Calculated properties

- ZrZnSb2 [Amm2]: PBEsol formation energy -0.41 eV atom⁻¹
- InAl2P3 [P6322], ε_biax = -3.6% in the (10-10) plane: HSE06 (remark: without LO-TO splitting) highest optical phonon frequency at Γ 410 cm^-1